{"formula": "PtSbTi", "sg": "#216", "xc": "r2SCAN+rVV10", "magnetic moment per atom [μ_B/atom]": 0.33}